DFT results

rev-vdW-DF2 predicts that a 2D slab of rhombohedral Bi2Te3 [R-3m] (1 layer) has a conduction band minimum below the vacuum level of 4.50 eV. Measurements on Bi2Te3 (R-3m) find an electron affinity of 5.2 eV.
r²SCAN+rVV10 gives a 2D slab of epsilon-MoO3 (3 layers) a conduction band minimum below the vacuum level of 6.86 eV. In the lab, MoO3 (Pnma) shows an electron affinity of 6.4 eV.
AM05 gives the (010) surface of Ba2LaNbO6 [C2/m] (6.1 Å film) a conduction band minimum below the vacuum level of 1.50 eV.
r2SCAN gives a sheet of MgSn3O4 (remark: doubtful) a conduction band minimum below the vacuum level of 2.69 eV.